First-principles data

| compound | space group | experiment | method | remark | ΔE$_{f}$ [eV atom⁻¹] |
|---|---|---|---|---|---|
| Al$_{4}$InRh$_{5}$ | No. 123 | - | MACE-MPA-0 (machine-learned potential) | - | -1.0 |
| ZnMgSe$_{2}$ | No. 156 | - | WC | - | -0.9 |
| Pb$_{3}$Zn$_{2}$S$_{3}$Se$_{2}$ | No. 166 | - | PET-MAD-S 1.6 (machine-learned potential) | - | -0.6 |
| Ge3SSeTe4 | P3m1 | - | SevenNet-0 (machine-learned potential) | doubtful: it includes the strain energy of another functional's geometry | -0.1 |
| Au$_{2}$MgGeO$_{4}$ | No. 82 | - | optB88-vdW | doubtful: it includes the strain energy of another functional's geometry | -1.2 |
| Al$_{2}$CaGe$_{2}$O$_{8}$ | No. 147 | - | SCAN | doubtful: it includes the strain energy of another functional's geometry | -2.7 |
| Pt$_{8}$TaHf$_{3}$ | No. 71 | - | DFT-PBEsol | - | -1.0 |
| Tl$_{2}$YLuTe$_{3}$S | No. 6 | - | optB88-vdW | doubtful: it includes the strain energy of another functional's geometry | -1.2 |
| RbAgBr2 | P4/nmm | - | r2SCAN+D3(BJ)-ATM | - | -1.3 |
| Ni$_{2}$La$_{2}$GeSi | No. 187 | - | DFT-PBEsol | - | -0.7 |
| ZnIr$_{2}$Zr | No. 123 | - | r2SCAN+SOC | - | -0.7 |
| PtCd2 | Fm-3m | - | PET-MAD-S 1.6 (machine-learned potential) | - | -0.3 |
| LaAsO$_{4}$ (lanthanum arsenate) | No. 141 | LaAsO4 (P21/c): formation enthalpy -1556.9 kJ/mol (298 K) | r2SCAN+rVV10 | - | -2.6 |
| Ru$_{3}$Pd$_{3}$Ta$_{2}$Si$_{4}$ | No. 139 | - | r2SCAN+D3(BJ)-ATM | - | -0.4 |
| Al$_{2}$In$_{2}$Sc$_{3}$N$_{7}$ | No. 166 | - | DFT (LDA) | doubtful: it includes the strain energy of another functional's geometry | -1.4 |
| Ti3Pt | Pm-3n | - | SCAN | doubtful: it includes the strain energy of another functional's geometry | -0.9 |